hexagonal CrPdAs(101̄0) surface (P6̄2m), 11.2-Å-thick slab
functional: r²SCAN
density of states within about 0.2 eV of the Fermi level: 0.377 states/eV per atom
spin polarisation near the Fermi level: 42.77 %
largest spin moment on one atom: 3.772 μB

full-Heusler TiRu₂Si(110) surface, 10.5-Å-thick slab
functional: HSE
work function: 4.23 eV

monoclinic ScAg₃As₂O₈ (C2/m)
functional: vdW-DF-cx
volume: 13.3 Å³ per atom

tetragonal TaVGe(100) surface (P4/nmm), 5.4-Å-thick slab
functional: GGA-PBEsol
work function: 4.48 eV

monoclinic Ba₂SbSnP(100) surface (P2₁/m), 7.4-Å-thick slab
functional: HSE
surface energy: 0.27 J/m²

Hg7Se3Te4 (Cm), Ag substituting for Hg (site 6 of 7), 1 in 21
functional: mBEEF
remark: doubtful: it includes the strain energy of another functional's geometry
substitution energy: 0.47 eV

orthorhombic Ta₆Cr₅Mn(001) surface (Immm), 13.0-Å-thick slab
functional: r²SCAN
work function: 4.75 eV

Ga2Al2NP3 (P3m1), (11-20) surface, 9.2 Å film
functional: PBEsol+D3
ionization potential: 5.40 eV